formula & space group & theory & remark & mixing energy relative to Ba$_{8}$Mg and Sr$_{8}$Mg in the I4/mmm structure [meV/atom] \\
\hline
Ba-Sr-Mg compound Ba$_{3}$Sr$_{5}$Mg & No. 44 & OFR2 & doubtful: it includes the strain energy of another functional's geometry & 9.250 \\